Within ωB97M(2) with measured sublimation enthalpies and rev-vdW-DF2's formation energy of the solid, the reaction 13/5 Al(CH3CH(CH2)CH3)3(g) + Ni(CH2CHCH2)Cp(g) → NiAl(s) + 8/5 AlCp(g) + 39/5 CH3C(CH2)CH3(g) + 49/10 H2(g) (remark: the same calculation in ωB97M-V missed its lab check) is found to have a change in enthalpy on reaction, ΔH, at 298 K of 6.05 eV.

the reaction Rh(CH2CHCH2)3(g) + AlI3(g) + 3/2 H2(g) → RhAl(s) + 3 CH3CHCH2(g) + 3/2 I2(g) was studied in ωB97M(2) with measured sublimation enthalpies and rev-vdW-DF2's formation energy of the solid (remark: the same calculation in ωB97M-V missed its lab check), where its change in enthalpy on reaction, ΔH, at 298 K equals -0.72 eV.